First-principles data

Formula; System; Method; Remark; Energy relative to its polar form at 2 V/nm [meV per 10-atom cell]
CuInP2S6-type monolayer of AgBiP2Se6 at the transition state of uniform reversal with its dipole like the polar form's; the polar form is taken with its dipole pointing up, in an applied vertical field D/ε0, positive upward, atoms held fixed; DFT (LDA); not checked against measurements; 77.87